Computed values

compound & system & method & remark & result \\
\hline
hcp Ru(0001) / P63/mmc Al3Ir(11-20) junction & layers listed bottom to top, 17:2 commensurate supercell, up to 2.5% strain, close-packed directions misaligned by 9° between successive crystals & r2SCAN & an idealized interface & net charge per unit area of the bottom Ru from Bader analysis -7.9 e/nm²; net areal Bader charge of the upper Al3Ir layer 7.9 e/nm² \\
junction of two (0001)-oriented hexagonal close-packed ruthenium crystals separated by 4 atomic planes of (001)-oriented TiN in the sodium chloride structure & lowest layer named first, shared in-plane supercell holding 16:11:16 surface cells, peak strain 2.1%, angle between close-packed rows across the lower interface 4°, across the upper 4° & r2SCAN & an idealized interface & net charge per unit area of the bottom Ru from Bader analysis -1.2 e/nm²; net charge per unit area of the TiN from Bader analysis 2.5 e/nm²; upper ruthenium net Bader charge per unit area -1.2 e/nm² \\
Ru(0001)/RuSi(110) contact with hcp Ru below and CsCl-type RuSi above & bottom-up, matched 15:8 in-plane cells, ≤ 0.8% lattice strain, aligned close-packed directions & r2SCAN & an idealized interface & net charge per unit area of the bottom Ru from Bader analysis -1.0 e/nm²; net areal Bader charge of the upper RuSi layer 1.0 e/nm² \\
hcp Ru(0001) / 7 atomic planes of N-terminated WC-type TaN(0001) / hcp Ru(0001) junction & lowest layer named first, shared in-plane supercell holding 16:13:16 surface cells, peak strain 1.4%, angle between close-packed rows across the lower interface 14°, across the upper 14° & r2SCAN & an idealized interface & net charge per unit area of the bottom Ru from Bader analysis 5.0 e/nm²; net charge per unit area of the TaN from Bader analysis -10.0 e/nm²; upper ruthenium net Bader charge per unit area 5.0 e/nm² \\
the hcp Ru(0001) / 12 atomic planes of O-terminated rutile RuO2(100) / hcp Ru(0001) junction & listed from the bottom up, matched at 12:5:12 surface cells, strained by up to 3%, close-packed rows parallel & r2SCAN & an idealized interface; a layer is distorted or partly rebuilt; a lower structure may exist & net charge per unit area of the bottom Ru from Bader analysis 3.5 e/nm²; net charge per unit area of the RuO2 from Bader analysis -7.2 e/nm²; upper ruthenium net Bader charge per unit area 3.7 e/nm² \\
hcp Ru(0001) / Si-terminated fluorite CoSi2(111) junction & layers listed bottom to top, 13:7 commensurate supercell, up to 1% strain, close-packed directions misaligned by 5° between successive crystals & r2SCAN & an idealized interface & net charge per unit area of the bottom Ru from Bader analysis -2.4 e/nm²; net areal Bader charge of the upper CoSi2 layer 2.4 e/nm² \\
the hcp Ru(0001) / 7 atomic planes of bcc Mo(110) / hcp Ru(0001) junction & listed from the bottom up, matched at 15:14:15 surface cells, strained by up to 1.8%, each crystal's close-packed rows turned from the last one's by 11° then 11° & r2SCAN & an idealized interface & net charge per unit area of the bottom Ru from Bader analysis -3.1 e/nm²; net Bader charge per unit area of the Mo 6.2 e/nm²; upper ruthenium net Bader charge per unit area -3.1 e/nm² \\